Calculated properties

We ran r2SCAN on TaNbPt in P4/nmm, no. 129 and found that its N(E) within ~0.2 eV of E$_{F}$ is 0.737 states/eV per atom.

We ran PBEsol on In$_{2}$Al$_{2}$NAs$_{3}$ in Pmm2, no. 25 (-2% axial strain in the [001] direction) and found that its N(E) within ~0.2 eV of E$_{F}$ is 0.028 states/eV per atom, its elastic strain energy is 1.340 meV/atom and its σ$_{uniaxial}$ (tensile > 0) is -0.964 GPa.

We ran PBEsol on Mn2Fe3Co2 in Cm (+1.8% shear strain between [010] and [001]) and found that its N(E) within ~0.2 eV of E$_{F}$ is 1.502 states/eV per atom, its spin polarization near E$_{F}$ is 13.01 %, its maximum local spin moment is 2.266 Bohr magnetons, its elastic strain energy is 0.915 meV/atom and its shear stress is 1.500 GPa.

When CrMnAl in I4mm is calculated with LAK, the N(E) within ~0.2 eV of E$_{F}$ is 0.557 states/eV per atom and the average Fermi velocity is 3.154 10⁵ m/s.

We ran LDA on CoFe$_{3}$ in R$\bar{3}$m, no. 166 and found that its N(E) within ~0.2 eV of E$_{F}$ is 0.867 states/eV per atom, its average Fermi velocity is 3.561 10⁵ m/s, its spin polarization near E$_{F}$ is -1.55 % and its maximum local spin moment is 2.371 Bohr magnetons.

We ran HSE06 on Ni4InSn2Sb in Pmm2 (on the lattice of Au4InSn2Sb) (remark: doubtful: a control may not isolate what it is meant to, or may not be quite as described) and found that its N(E) within ~0.2 eV of E$_{F}$ is 0.519 states/eV per atom.

When NiCu$_{6}$Zn in P4/mmm, no. 123 (+1.5% (001) biaxial strain) is calculated with LDA, the N(E) within ~0.2 eV of E$_{F}$ is 0.347 states/eV per atom.

We ran MS-B86bl on Cu$_{3}$SbTe$_{4}$ in I$\bar{4}$2m, no. 121 (+3% (001) biaxial strain) and found that its N(E) within ~0.2 eV of E$_{F}$ is 0.343 states/eV per atom.

When HfMnC in P$\bar{6}$2m, no. 189 (-1.6% (0001) biaxial strain) is calculated with revTPSS, the N(E) within ~0.2 eV of E$_{F}$ is 0.551 states/eV per atom.

When Hf3Zr3NiSb2 in P-62m is calculated with PBEsol, the N(E) within ~0.2 eV of E$_{F}$ is 0.672 states/eV per atom.

When Pd$_{2}$Ni$_{3}$In$_{2}$ in C2/m, no. 12 (shear strain of +1.5% between the [100] and [010] directions) is calculated with r²SCAN+SOC, the N(E) within ~0.2 eV of E$_{F}$ is 0.677 states/eV per atom.

When ZrW2NbC4 in C2/m is calculated with PBEsol, the N(E) within ~0.2 eV of E$_{F}$ is 0.271 states/eV per atom.

When CoTi$_{2}$Si$_{2}$ in C2/m, no. 12 is calculated with TM, the N(E) within ~0.2 eV of E$_{F}$ is 0.757 states/eV per atom.

When Hf$_{3}$Ta$_{2}$N$_{5}$ in C2/m, no. 12 is calculated with rev-vdW-DF2, the N(E) within ~0.2 eV of E$_{F}$ is 0.296 states/eV per atom.

When Sc$_{3}$CoGa$_{3}$Ge$_{2}$ in P$\bar{6}$2m, no. 189 is calculated with PBEsol+SOC, the N(E) within ~0.2 eV of E$_{F}$ is 0.320 states/eV per atom.

We ran rev-vdW-DF2 on Ti$_{3}$SSe$_{3}$Te$_{2}$ in P3m1, no. 156 and found that its N(E) within ~0.2 eV of E$_{F}$ is 0.423 states/eV per atom.